Formula  Space group  Method  Mean atomic volume [Å³/atom]
GaRu2Dy2Si3  P21/m, No. 11  DFT-r2SCAN  17.8
CoNi2  P-3m1  DFT-r2SCAN  10.6
Ga2Be4Th5Ge2Si3  P3m1, No. 156  DFT-r2SCAN  20.1
GaIn3GeTe4  Pa-3, No. 205  r2SCAN+rVV10  31.6
KFe10Ge4As  P4/m  DFT-r2SCAN  15.2
WAsS  R-3m, No. 166  vdW-DF-cx  18.3
Ba2Si  Pnma, No. 62  DFT-PBEsol  36.2
MoMg2N3  C2/m, No. 12  DFT-r2SCAN  10.1